DFT results

formula & symmetry & functional & shear modulus [GPa] & Young's modulus [GPa] \\
\hline
Bi$_4$Nb$_4$O$_{15}$Cl$_2$ & P-1 & r2SCAN+D4 & 45 & 113 \\